Computed values

derived from the RPA on formation and cohesion (on PBEsol's orbitals) predicts that CoP2 (space group P21/c) has a compound E_f per P atom (RPA) of -0.78 eV. derived from the RPA on formation and cohesion (on PBEsol's orbitals) predicts that VP2 (space group C2/m) has a compound E_f per P atom (RPA) of -0.96 eV.